First-principles data

[DFT (r2SCAN)] Si on Ga's site with added H near the interface of pseudomorphic Al0.25Ga0.75N on GaN(0001), 4.2 Å into the Al0.25Ga0.75N from interface 1, the Ga face, (0001), of GaN against Al0.25Ga0.75N (remark: one site in one model; not checked against measurements): binding energy (positive if bound) relative to interstitial H 5.0 Å into the Al0.25Ga0.75N (Fermi level at the CBM of GaN) = 0.63 eV